First-principles data

r2SCAN gives As-for-Si substitution at the B20 CoSi(001)//O-terminated α-quartz SiO2(0001) coincidence interface (Si replaced by a solute atom 1.0 Å from the interface, coverage one solute per 1.54 nm², 8 and 7 surface cells matched, relative rotation 0°, SiO2 strained 2.9% and 1.8%) (remark: not checked against measurements; an idealized interface, with no sites tried inside the SiO2; the partner has distorted; the host has moments that may be an artifact; the interface was relaxed in a higher electronic state) a ΔE_seg from a substitutional site in bulk CoSi (negative = attractive) of -0.75 eV.